* β-Si3N4 in P63/m, interstitial Si, charge +1, spin 1/2, about S6 symmetry: DD-PBE0 on HSE06 geometries spin population summed over all N atoms 0.28 electrons, spin population summed over all Si atoms 0.72 electrons
* Si2N2O in Cmc21, O on N's site next to a vacancy of N, charge +1, spin 1/2, about C1 symmetry: r2SCAN on HSE06 geometries (remark: this charge is never the stable one) spin population summed over all N atoms 0.17 electrons, spin population summed over all O atoms 0.14 electrons, spin population summed over all Si atoms 0.69 electrons